DFT results

With r²SCAN, we obtain for ZnIn8 (space group I4/mmm) a shortest Zn–In distance of 3.04 angstrom and a nearest-neighbour In–In distance of 3.24 angstrom.
With r2SCAN+rVV10, we obtain for Na2MnThSe4 (space group P2/m) a shortest Mn–Se distance of 2.79 angstrom, a shortest Th–Se distance of 2.87 angstrom and a shortest Na–Se distance of 2.96 angstrom.